Calculations on Si solute atom at the Σ3 (111) symmetric tilt grain boundary about [1-10] in fcc Rh (solute concentration at the boundary of 1 atom/0.75 nm²) with RPBE (remark: the same calculation in r2SCAN missed its lab check) yield a lowest segregation energy, referenced to a substitutional site in bulk Rh (negative values favour segregation) of -0.06 eV.